## diamond cubic Si, C interstitial, net magnetization 1 μB (q = +1), 0 μB (q = 0)
HSE06 + one-dimensional multiphonon theory results
remark: other routes probably dominate; such values missed their lab check badly, and real capture can be far faster
direct multiphonon hole capture cross-section at 450 K, charge state 0: 1e-15 cm²
Cp (300 K, direct multiphonon capture, defect charge q = 0 before capture): 1e-08 cm³/s
Ea of the hole-capture cross-section σp(T) around 300 K (initial charge state q = 0): 0.03 eV